Computed values

CAM-B3LYP predicts that Cr1 F6 Hf1 (I4/mmm, #139) has a net magnetic moment of 0.50 μB per atom.

DFT (PBEsol) predicts that Cr1 N4 Ti4 (I4/m, #87) has a net magnetic moment of 0.03 μB per atom.